Mg and Si co-doped wurtzite GaN (8.33% and 8.33% of cation sites, respectively), stress-free, one quasi-random Ga40Mg4Si4N48 cell, single domain / r2SCAN+rVV10 (remark: this method missed its lab check) / piezoelectric strain coefficient d33 2.9 pm/V / piezoelectric strain coefficient d31 -1.5 pm/V / piezoelectric strain coefficient d15 -3.3 pm/V / d33,f piezo coefficient of a clamped thin film (c-axis direction) 2.13 pm/V
GaAs (gallium arsenide) (F-43m), periodically ordered alloy containing 1 Cd_Ga per 8 Ga lattice sites, neutral Ga7CdAs8 cell of symmetry F-43m, in tension along [111], other stresses relaxed / r²SCAN / ε_trans (⊥ load, ⊥ [1-10]) at ε_axial = +1% -0.3 % / ε_trans (⊥ load, ⊥ [1-10]) at ε_axial = +2.5% -0.6 % / ε_trans (⊥ load, ⊥ [1-10]) at ε_axial = +5% -1.2 % / ε_trans (⊥ load, ⊥ [1-10]) at ε_axial = +7.5% -1.6 % / ε_trans (⊥ load, ⊥ [1-10]) at ε_axial = +10% -1.9 % / ε_trans (⊥ load, ⊥ [1-10]) at ε_axial = +12.5% -2.1 %
La2Ir7 (R-3m), r2SCAN structure / r2SCAN + spin-orbit coupling / Fermi velocity averaged over the Fermi surface 1.88 ×10⁵ m/s
Y-substituted wurtzite Al0.83Sc0.17N (4.17% cation-site substitution), stress-free, one quasi-random Al38Sc8Y2N48 cell, lowest unconstrained path found for polarization reversal in 48 formula units / r2SCAN+rVV10 (remark: not checked against measurements) / polarization switching barrier 73.7 meV per formula unit
one Ni atom on free-standing pristine monolayer 1H-WSe2, at 2% biaxial tension, where it lands, in a periodic sheet of 81 atoms / r2SCAN+rVV10 / highest occupied eigenvalue aligned to the electrostatic vacuum potential on the atom's side -5.40 eV / lowest unoccupied molecular orbital (LUMO) energy with respect to the vacuum on the atom's side of the sheet -4.02 eV
OH⁻-induced B–F cleavage of the [BF3-F]⁻ anion in water, 3 further explicit waters, etchant at 1 mol/L, direct path with no adduct / r2SCAN-D4/SMD//B3LYP-D4 (remark: this method missed its lab check; continuum solvation is poor at so high a charge) / ΔG of the reactant complex vs. separated reactants (25 °C) 31.1 kJ/mol / transition-state free energy relative to infinitely separated reactants at 25 °C (B–O bond forms as B–F bond breaks, with H transfer) 182.4 kJ/mol / Gibbs free energy of the product complex relative to the separated reactants at 25 °C -9.6 kJ/mol
reaction 6 Al(CH3CH(CH2)CH3)3(g) + Ru(CO)5(g) → RuAl6(s) + 9 CH3CH(CH3)CH3(g) + 9 CH3C(CH2)CH3(g) + 5 CO(g) / rev-vdW-DF2 (remark: this method missed its lab check, putting depositions too far uphill) / reaction energy without zero-point or thermal corrections 1.06 eV / thermodynamic driving force as ΔG of reaction at 200 °C, each gas at 1 bar -10.90 eV / thermodynamic driving force as ΔG of reaction at 300 °C, each gas at 1 bar -13.23 eV / thermodynamic driving force as ΔG of reaction at 400 °C, each gas at 1 bar -15.52 eV
thermal atomic layer deposition of TiSi on the silicon-terminated TiSi(210) surface (lattice parameters b < c < a) using TiCl4 followed by Si2H6, doses: 10 Pa for 2 s then 100 Pa for 10 s, with 5 s purges / a mean-field microkinetic model on r2SCAN+rVV10//rev-vdW-DF2 (worse than guessing on published processes) (remark: this model missed its lab check; some by-products' volatility is assumed; no growth of TiSi; that may be false, as this functional puts deposition too far uphill) / net number of Si atoms deposited per unit area per cycle at 100 °C 0.00 atoms/nm² / net number of Ti atoms deposited per unit area per cycle at 100 °C 0.00 atoms/nm² / net number of Si atoms deposited per unit area per cycle at 200 °C 0.00 atoms/nm² / net number of Ti atoms deposited per unit area per cycle at 200 °C 0.00 atoms/nm² / net number of Si atoms deposited per unit area per cycle at 300 °C 0.00 atoms/nm² / net number of Ti atoms deposited per unit area per cycle at 300 °C 0.00 atoms/nm²
hydrogen adsorption system on fcc rhodium (111) with one adsorbed atom per cell, 100 Å² surface cell / r²SCAN / average Rh-H bonding distance, added atoms to substrate atoms 1.84 Å
wurtzite GaN (P63mc), B on Ga's site, charge +1, spin 1/2, about C3v symmetry, nucleus: Ga with 4 N at 1.95 Å, 2.96 Å from the atom with the most spin / HSE06 / ⁶⁹Ga quadrupolar coupling constant CQ 0.26 MHz / atomic spin population (Voronoi partitioning) -0.003 electrons / local p-channel spin population (PAW-sphere projection) -0.002 electrons / d-projected spin magnetization within the atom's PAW sphere -0.001 electrons
gaseous Ru(CO)4(PF3)⁻, doublet, anion of: tetracarbonyl(trifluorophosphine)ruthenium / ωB97X-D3(BJ) / maximum bond angle θ(C-Ru-P) 120 °
amorphous Al2O3 with 7.2 OH per nm², MoCl5 adsorbed on a full inhibitor layer of isopropanol (bound by iPrOH + OH* → C3H7O* + H2O; 3.6 per nm²), less one molecule per cell,, 1.11 nm² cell / rev-vdW-DF2//r2SCAN+rVV10 (remark: not checked against measurements; one patch of a glass that a learned potential made; the slab has a lower form) / molecular adsorption energy (negative if bound) -0.79 eV